DFT results

* tetragonal BeCdPb₂Bi₄ in I4̄, no. 82: DFT-r2SCAN calculated energy band gap 0.00 eV
* tetragonal Mo₂IrNi in P4/mmm, no. 123: DFT-PBEsol bulk resistivity at room temperature 13.1 uOhm cm
* tetragonal Hf₂RhGa in P4/mmm, no. 123: PET-OMAD-S (machine-learned potential) atomic volume 17.4 A^3/atom
* trigonal Cd₃Hg₃S₂Se₄ in P3m1, no. 156: DFT (LDA) atomic volume 26.7 A^3/atom
* tetragonal Ag₅InSb in P4/mmm, no. 123: PET-OMat-S (machine-learned potential) atomic volume 21.1 A^3/atom
* tetragonal Ta₄WRe in P4/mmm, no. 123: DFT-r2SCAN electronic density of states near the Fermi level (within about 0.2 eV) 0.630 states/eV per atom
* cubic SrPbFeNbO₆ in F4̄3m, no. 216: DFT-HSE06 (remark: not the ground state) calculated energy band gap 2.79 eV
* trigonal In₇Sn₂ in P3̄1m, no. 162, +1.6% biaxial strain parallel to (112̄0): PET-OMat-S (machine-learned potential) (remark: without LO-TO splitting) highest phonon wavenumber at q = 0 (without LO–TO splitting) 87 cm^-1
* Heusler FeCo₂Ga, +1.6% biaxial strain parallel to (001): mBEEF net spin moment 1.26 μB per atom; vs measured: unstrained FeCo2Ga (Fm-3m): saturation moment per atom 1.29 μB (at 4.2 or 5 K)
* delafossite copper(I) gallium oxide: r2SCAN-L formation energy -1.47 eV per atom
* monoclinic AgPb₂Br₅ in C2/c, no. 15: r2SCAN+rVV10+SOC calculated E_g^dir 1.781 eV
* hexagonal Ta₃C₂S in P6₃/mmc, no. 194: DFT-r2SCAN formation energy -0.78 eV per atom